Calculations on an ordered monolayer of the carboxylic acid C3H6O2 (R-COOH → RCOO* + H*, R = ethyl, H* on a surface anion) on clean (10-10) facet of AlN (4.32 molecules per square nanometre, with 2 in the computational cell) with r2SCAN+rVV10 on rev-vdW-DF2 geometries (remark: not checked against measurements) yield a reaction energy per molecule (from the uncoated surface and the gas, negative if favourable) of -4.37 eV.
With rev-vdW-DF2, we obtain for an ordered monolayer of the amine C18H39N (R-NH2 → RNH2*, R = octadecyl) on clean monoclinic ZrO2(001) (3.73 molecules per square nanometre, with 1 in the computational cell) (remark: not checked against measurements; the surface may rebuild to a lower form) a reaction energy per molecule (from the uncoated surface and the gas, negative if favourable) of -2.88 eV and a reaction energy per area (from the uncoated surface and the gas, negative if favourable) of -10.7 eV/nm².
With rev-vdW-DF2, we obtain for an ordered monolayer of the amine C4H11N (R-NH2 → RNH2*, R = butyl) on pristine α-Al2O3(1-102) (2.74 molecules per square nanometre, with 2 in the computational cell) (remark: not checked against measurements) a reaction energy per molecule (from the uncoated surface and the gas, negative if favourable) of -2.05 eV and a reaction energy per area (from the uncoated surface and the gas, negative if favourable) of -5.6 eV/nm².
Calculations on an ordered monolayer of the amine C4H11N (R-NH2 → RNH2*, R = butyl) on bare NiAl(110) (3.46 molecules per nm², 2 per cell) with BEEF-vdW on rev-vdW-DF2 geometries (remark: not checked against measurements) yield a reaction energy per molecule (from the uncoated surface and the gas, negative if favourable) of -0.78 eV and a work function of the uncoated surface of 4.91 eV.